First-principles data

formula  system  method  remark  q_Bader(Si) [e]  Σq_Bader over the ligands [e]  outward displacement of the Si atom [Å]  number of remaining Si–surface bonds
a-SiO2 carrying 1.4 free OH nm⁻²  top Si atom (originally bonded to 4 O) carrying 4 hfac (the surface has 4 H on its O atoms), 1.45 nm² cell  r2SCAN+rVV10  a state may be metastable; another bridge of the slab opens too; crowded by its periodic images; one patch of a glass that a learned potential made; the site is in a strained three-membered ring; the surface is metastable, as it has a lower form  3.37  -3.38  4.13  0.0